[r2SCAN] alpha-Al2O3 (R-3c), C on Al's site next to Mg on Al's site, in its lowest form at each charge (remark: the supercell may bias an open shell's anisotropy; not checked against measurements): sensitivity of the defect formation energy to biaxial tensile strain in the (001) plane, charge state -1, electron chemical potential at the VBM = -44 meV/%, minimum ∂E_form/∂ε over orientations, uniaxial tension along [100] with lateral relaxation, charge state -1, Fermi level at Ev = -24 meV/%, max. dE_f/dε over orientations (uniaxial stress ∥ [100], tensile ε > 0, q = -1, EF = E_VBM) = -1 meV/%